* atomic H adsorbed on Al/Co-terminated CoAl(110) precovered with 5.5 AlCl per nm², slab cell with a surface area of 0.91 nm²: rev-vdW-DF2 (remark: this method missed its lab check on clean surfaces) formation energy with H2(g) as the reference state -0.69 eV, shift in adsorption energy vs. the clean surface (positive if weaker) 0.05 eV
* N diffusion in bulk Ir: rev-vdW-DF2 (remark: the same calculation in r2SCAN missed its lab check) energy penalty for substitutional occupancy by N relative to its most stable state there 0.94 eV, excess energy of N on an interstitial site over the most favorable N configuration there 0.00 eV
* oxidation of the Si-C bond of Si(OSiH3)2(OH)-CH3, a molecular model of low-k SiOCH, by H2O2 with added F⁻ ion in aqueous solution, 3 extra explicit H2O, preassociated etchant at 1 mol/L, multistep oxidation: B3LYP-D4/C-PCM (remark: this method missed its lab check) increase in Gibbs energy at 25 °C across the pair of points setting the barrier in ωB97M-V 146.5 kJ/mol
* TiSi2 (titanium silicide) (space group No. 63), free-standing 0.45 nm diameter [100] nanowire, periodic TiSi3 cell of 4 atoms, current parallel to the wire, at 300 K: PBEsol on rescaled r²SCAN geometries (remark: not checked against measurements; partly reconstructed from the ideal cut) ballistic Landauer conductance 1.73 G₀, G_ballistic/A 0.842 ×10¹⁵ S/m², area-normalized ballistic conductance relative to bulk 2.22, σ/σ_bulk (same constant τ) 1.64, majority-spin fraction of the ballistic conductance 46 %